DFT-LDA run on BiAuTe, thin (001)-oriented layer, ca. 10 Å thick, in the ordered crystal's own setting, outermost Bi sites occupied by As finished: DOS within ~0.2 eV of EF = 0.447 states/eV per atom
r2SCAN meta-GGA run on stannite SnZnCu2S4, point defect P_Sn, 1/4 substitution finished: energy of substitution = 2.0 eV